RPBE//r²SCAN+rVV10 run on otherwise saturated Cl/Si(001)-(2×1) surface, reaction SiHCl3(g) → SiCl3* + H* (dissociative adsorption) at the two atoms of one dimer (bare Si and bare Si), simulation cell of area 2.36 nm² (remark: not checked against measurements) finished: E_ads before reaction (negative = bound) = 0.24 eV, final-state energy referenced to the separated reactants = -0.93 eV
RPBE//r²SCAN+rVV10 run on OH-terminated α-cristobalite SiO2(101), 4.9 single SiOH/nm², reaction O-H* + Si(nPr)(OMe)3 → O-Si(OMe)3* + C3H8 (first ligand exchange), surface supercell of 1.63 nm² (remark: not checked against measurements) finished: reactant adsorption energy (negative if bound) = 0.01 eV, ΔE_rxn from the separated reactants to the separated products = -1.36 eV, best-site reaction energy including product desorption, from separated reactants to separated products (best of the sites found) = -1.38 eV, reaction energy excluding product desorption (separated reactants to adsorbed products) = -0.83 eV, energy required to desorb the gaseous product = -0.53 eV
RPBE//r²SCAN+rVV10 run on bare α-MoO3(010), ligand transfer O* + Hacac → O-H* + acac*, which hands acac to a top Mo atom (originally bonded to 6 O), 1.29 nm² cell (remark: not checked against measurements; the slab may be too thin) finished: reactant adsorption energy before reaction (negative means binding) = 0.25 eV, energy of reaction, separated reactants to product = 1.79 eV, reaction energy from the separated reactants to the product, at the best site found = 1.63 eV
HSE06-D3(BJ)//r²SCAN+rVV10 run on amorphous HfO2 film surface carrying 6.7 fluorine atoms per nm², ligand transfer F* + HCOOH → HCOO* + HF, which hands HCOO to a top Hf atom (originally bonded to 5 F and 1 O), cell area 1.19 nm² (remark: not checked against measurements; one patch of a glass that a learned potential made; the surface is metastable, as it has a lower form) finished: reactant adsorption energy before reaction (negative means binding) = -1.44 eV, ΔE_rxn (separated reactants → separated products) = -0.15 eV, E(adsorbed products) − E(separated reactants) = -0.71 eV, E_des(product) = 0.56 eV, ΔEr between separated reactants and separated products, surface in its lowest-lying structure found = -0.22 eV
RPBE//r²SCAN+rVV10 run on clean Ga-adatom GaN(000-1)-(2×2) surface, reaction C3H8(g) → CH(CH3)2* + H* (dissociative adsorption; CH(CH3)2 goes to the Ga adatom and H to the N rest atom) at an adatom and the nearest rest atom (bare Ga and bare N), surface supercell of 1.05 nm² (remark: not checked against measurements) finished: reactant adsorption energy (negative if bound) = 0.19 eV, product energy referenced to the separated reactants = -1.93 eV
ωB97M-V//r²SCAN+rVV10 run on Cl-covered Si(001)-2×1, reaction SiCl2(g) + Cl* → SiCl3* (insertion in a surface bond) at a surface Ge atom next to Ge, 2.36 nm² cell (remark: not checked against measurements) finished: reactant adsorption energy (negative if bound) = -0.34 eV, product energy referenced to the separated reactants = -1.92 eV
rev-vdW-DF2//r²SCAN+rVV10 run on bare Cu2O(111) surface, ligand transfer O* + SOCl2 → O-SOCl* + Cl*, which hands Cl to a top Cu atom (originally bonded to 1 O), cell area 1.24 nm² (remark: not checked against measurements) finished: reactant adsorption energy before reaction (negative means binding) = -0.83 eV, energy of reaction, separated reactants to product = -2.42 eV
rev-vdW-DF2//r²SCAN+rVV10 run on clean cobalt (0001) surface, reaction MoO2Cl2 → MoO2Cl* + Cl* (dissociative adsorption), surface supercell of 0.84 nm² (remark: not checked against measurements) finished: reactant adsorption energy (negative if bound) = -2.22 eV, product energy referenced to the separated reactants = -2.21 eV, reaction energy at the most stable site found, from separated reactants to product = -2.70 eV
r²SCAN+rVV10 run on clean Si(001)-2×1, with one C atom just under the site, reaction BH3(g) → BH2* + H* (dissociative adsorption) at the two atoms of one dimer (bare Si and bare Si), 2.36 nm² cell (remark: not checked against measurements) finished: reactant adsorption energy (negative if bound) = -2.33 eV, product energy referenced to the separated reactants = -2.28 eV
r²SCAN+rVV10 run on otherwise H-terminated Ge(110), reaction SiH2I2(g) → SiH2I* + I* (dissociative adsorption) at two bonded surface atoms (bare Ge and bare Ge), surface supercell of 1.36 nm² (remark: not checked against measurements) finished: reactant adsorption energy (negative if bound) = -0.57 eV, product energy referenced to the separated reactants = -2.11 eV
ωB97M-V//r²SCAN+rVV10 run on uncovered (110) surface of TiO2 in the rutile structure, ligand transfer O* + Hacac → O-H* + acac*, which hands acac to a top Ti atom (originally bonded to 5 O), cell area 1.15 nm² (remark: not checked against measurements; sensitive to the slab's thickness) finished: reactant adsorption energy before reaction (negative means binding) = -1.78 eV, energy of reaction, separated reactants to product = -2.40 eV
ωB97M-V//r²SCAN+rVV10 run on clean (0001) surface of the α polymorph of Al2O3, reaction H2 → H* + H* (dissociative adsorption), surface supercell of 1.37 nm² (remark: not checked against measurements) finished: reactant adsorption energy (negative if bound) = -0.21 eV, product energy referenced to the separated reactants = -0.50 eV
r²SCAN+rVV10 run on clean Cu(100) slab, etch step NF3(g) → F (on 2 Cu) + NF2 (on 3 Cu) (NF3 breaking its N-F bond), cell area 1.01 nm² (remark: not checked against measurements) finished: reactant adsorption energy before reaction (negative means binding) = -0.28 eV, energy of reaction, separated reactants to product = -2.63 eV
r²SCAN+rVV10 run on HfF4(100) slab with one more HfF4 unit, ligand transfer F* + SiHCl(CH3)2 → Cl* + SiHF(CH3)2, which hands Cl to the added Hf atom (originally bonded to 6 F), cell area 1.52 nm² (remark: not checked against measurements) finished: reactant adsorption energy before reaction (negative means binding) = -0.77 eV, ΔE_rxn (separated reactants → separated products) = -0.14 eV, E(adsorbed products) − E(separated reactants) = -0.93 eV, E_des(product) = 0.80 eV
RPBE//r²SCAN+rVV10 run on hydroxylated rutile SnO2(110) with 4.7 terminal OH and 4.7 bridging OH per nm², reaction O-H* + SiMe3(NMe2) → O-SiMe3* + HNMe2 (first ligand exchange), surface supercell of 1.29 nm² (remark: not checked against measurements; sensitive to the slab's thickness) finished: reactant adsorption energy (negative if bound) = 0.26 eV, ΔE_rxn from the separated reactants to the separated products = -0.22 eV, reaction energy excluding product desorption (separated reactants to adsorbed products) = 0.12 eV, energy required to desorb the gaseous product = -0.34 eV
r²SCAN+rVV10 run on otherwise clean Al0.5Ga0.5N(10-10) surface, reaction NH3(g) + CH3* → NH2* + CH4(g) (exchange with a surface group; the molecule's H atom bonds to the surface group's C atom, and the rest of the molecule stays on the surface) at a surface Ga atom, H bonded to a neighbouring N, A = 1.27 nm² per cell (remark: not checked against measurements; one random arrangement of the alloy) finished: reactant adsorption energy (negative if bound) = -1.61 eV, ΔE_rxn from the separated reactants to the separated products = -0.46 eV, reaction energy excluding product desorption (separated reactants to adsorbed products) = -0.74 eV, energy required to desorb the gaseous product = 0.29 eV
RPBE//r²SCAN+rVV10 run on β-Si3N4(0001) surface with 6.0 NH2/nm² and 6.0 NH/nm², reaction N-WCl4* + NH3 → N-WCl3(NH2)* + HCl (co-reactant's ligand exchange; following N-H* + WCl5 → N-WCl4* + HCl; the grafted W is bonded to one N of the surface; one surface proton has also moved), surface supercell of 1.50 nm² (remark: not checked against measurements) finished: reactant adsorption energy (negative if bound) = -0.42 eV, ΔE_rxn from the separated reactants to the separated products = 0.67 eV, best-site reaction energy including product desorption, from separated reactants to separated products (best of the sites found) = 0.54 eV, reaction energy excluding product desorption (separated reactants to adsorbed products) = 0.55 eV, energy required to desorb the gaseous product = 0.12 eV